Ag2Y6S (P21/c); DFT-r2SCAN; resistivity–mean free path product along the worst axis 57.9 ×10⁻¹⁶ Ω m²; spin polarisation of the current -29 %
OsKTeO6 (P312); DFT-r2SCAN; EFG tensor eigenvalue Vzz for O 9.25 ×10²¹ V/m²; ηQ(O) 0.80; magnitude of the O quadrupole coupling constant 5.73 MHz; max. NQR freq. (O) 1.57 MHz
Co2Fe15Nd2 (R-3m); DFT-r2SCAN; formation energy from the elements 0.05 eV per atom
Li4PTe (P-1); DFT-r2SCAN; energy offset between the first and second valence bands 0.08 eV
Ti3NiBi2Pb2O12 (P1); r2SCAN+U; energy above the ground-state hull 22 meV atom⁻¹; density ρ 7.71 g/cm^3; ΔHf (incl. SOC) -2.151 eV per atom
NbLi5O5 (C2/m); r2SCAN shifted to the HSE06 gap; index of refraction along b at a wavelength of 589 nm 1.91; refractive index at 589 nm in a direction 22° from the a axis 1.93; RI at 589 nm (41° from the c axis) 1.96
ScY (Pmma); DFT-r2SCAN; C_abs/V of a small sphere in water (400–700 nm) 18 μm²/μm³; C_abs/V of a small sphere in water (700–1350 nm) 6.1 μm²/μm³
Mg4Rh3Zn (I4/mmm); DFT-r2SCAN; plasma frequency ωp 4.98 eV; Fermi-surface rms average of vF 7.34 ×10⁵ m/s; bulk resistivity × electron mean free path 15.3 ×10⁻¹⁶ Ω m²; ωp,min 4.94 eV; largest principal plasma frequency 4.99 eV; resistivity × MFP along the best axis 14.5 ×10⁻¹⁶ Ω m²